Simulation summary

## SrMg8Ir4 (I4/mmm)
DFT-r2SCAN results
magnetization M: 0.00 μB/atom

## Ca2CoRh4B4 (#69)
DFT-r2SCAN results
stiffness coefficient c11: 358 GPa
stiffness coefficient c12: 81.4 GPa
stiffness coefficient c13: 86.2 GPa
stiffness coefficient c22: 231 GPa
stiffness coefficient c23: 123 GPa
stiffness coefficient c33: 380 GPa

## Pd2AuIn (Pmma)
DFT-r2SCAN results
V/N: 16.7 Å^3/atom

## V4O7F5 (#1)
r2SCAN+U results
electron effective mass: 1.90 m_e

## BaNpNbO6 (#163)
r2SCAN shifted to the HSE06 gap results
photon energy at which the direct absorption coefficient reaches 1 μm⁻¹: 2.98 eV
calculated energy difference ΔE (absorption onset minus band gap): 0.05 eV
photon energy at which the direct absorption coefficient reaches 10 μm⁻¹: 3.00 eV
589 nm absorption coefficient due to k-conserving transitions: 0.00 per μm
theoretical maximum power conversion efficiency of a 0.5 μm thick solar cell from direct absorption: 4.3 %

## GaPSe3S (#1)
r2SCAN+rVV10 results
stiffness coefficient c24: -0.8 GPa
stiffness coefficient c25: 0.7 GPa
stiffness coefficient c26: 2.4 GPa
stiffness coefficient c34: 1.6 GPa
stiffness coefficient c35: -2.5 GPa
stiffness coefficient c36: -0.8 GPa

## Zr2VN2 (#12)
DFT-r2SCAN results
stiffness coefficient c44: 109 GPa
stiffness coefficient c55: 145 GPa
stiffness coefficient c66: 112 GPa
stiffness coefficient c15: 5.0 GPa
stiffness coefficient c25: 4.0 GPa
stiffness coefficient c35: 2.8 GPa

## FrZnNiF6 (#74)
r2SCAN+U results
⟨μ_spin(Ni)⟩ including induced moments: 1 μ_B

## AgGa3Al (#186)
DFT-r2SCAN results
real permittivity ε′ at 633 nm: -54
imaginary relative permittivity (2nk) at 633 nm: 25

## rhombohedral LaCrO3
r2SCAN+U results
m* of holes parallel to the (001) plane: 4.7 m_e
hole eff. mass (c direction): 3.7 m_e

## C9H14CuF3O3S (#2)
r2SCAN+rVV10 results
energy above the convex hull: 240 meV/atom
cohesive energy (E_coh): 4.38 eV atom⁻¹
D_calc: 1.85 g/cm^3

## BaCaLa2Te4 (P2/m)
r2SCAN+rVV10 results
calculated E_g^SOC: 0.00 eV

## Y2CuAl (#123)
DFT-r2SCAN results
σ_abs/V for a small spherical nanoparticle in water at λ = 400–700 nm: 16 μm²/μm³
σ_abs/V for a small spherical nanoparticle in water at λ = 700–1350 nm: 5.5 μm²/μm³

## BaAu3Si (P4/nmm)
DFT-r2SCAN results
incompressibility: 79 GPa

## RbInS2 (C2/c)
r2SCAN+rVV10 results
incompressibility: 30 GPa

## La5Sc4Pt4 (#87)
DFT-r2SCAN results
plasma energy: 2.18 eV
Fermi velocity v_F (rms): 2.13 ×10⁵ m/s
electrical resistivity times electron MFP: 23.7 ×10⁻¹⁶ Ω m²
min. plasma freq.: 2.12 eV
ω_p,max: 2.28 eV
best-axis ρλ: 22.0 ×10⁻¹⁶ Ω m²

## Rb2FeBr4 (#2)
r2SCAN+U+rVV10 results
maximum spin moment within an atomic sphere: 3.53 μ_B

## La3As2Se (#164)
r2SCAN+rVV10 results
V/N: 29.0 Å^3/atom

## TiCoPdSn (I-4m2), 119Sn Mössbauer spectrum
DFT-r2SCAN results
Sn isomer shift relative to CaSnO3 or SnO2: 1.28 mm/s
nuclear quadrupole splitting of Sn: -0.78 mm/s
electric field gradient V_zz at Sn: 9.41 ×10²¹ V/m²
η of the EFG at Sn: 0.00

## Hf2ZrPd4Sb4 (#6)
DFT-r2SCAN results
Pd–Sb nearest-neighbor distance: 2.61 Å
Hf–Sb nearest-neighbor distance: 2.81 Å
Hf–Pd nearest-neighbor distance: 2.93 Å
Zr–Sb nearest-neighbor distance: 2.94 Å

## Cd2ScTaO6 (#14)
r2SCAN shifted to the HSE06 gap results
photon energy at which the direct absorption coefficient reaches 1 μm⁻¹: 4.53 eV
calculated energy difference ΔE (absorption onset minus band gap): 0.30 eV
photon energy at which the direct absorption coefficient reaches 10 μm⁻¹: 5.24 eV
589 nm absorption coefficient due to k-conserving transitions: 0.00 per μm
theoretical maximum power conversion efficiency of a 0.5 μm thick solar cell from direct absorption: 0.0 %

## PdAu5Zn6 (#65)
DFT-r2SCAN results
number of electrons in occupied 4d states per Pd atom: 9.6
E_F-referenced center of mass of the occupied Pd 4d partial DOS: -3.12 eV
number of electrons in occupied 5d states per Au atom: 9.8
E_F-referenced center of mass of the occupied Au 5d partial DOS: -5.14 eV
number of electrons in occupied 3d states per Zn atom: 10
E_F-referenced center of mass of the occupied Zn 3d partial DOS: -7.82 eV

## ScZnGa6 (Cmmm)
DFT-r2SCAN results
ρλ along the worst axis: 14.3 ×10⁻¹⁶ Ω m²

## Rh4Zn3Ge (#123)
DFT-r2SCAN results
plasma energy: 5.66 eV
Fermi velocity v_F (rms): 7.63 ×10⁵ m/s
electrical resistivity times electron MFP: 12.4 ×10⁻¹⁶ Ω m²
min. plasma freq.: 5.46 eV
ω_p,max: 5.76 eV
best-axis ρλ: 12.0 ×10⁻¹⁶ Ω m²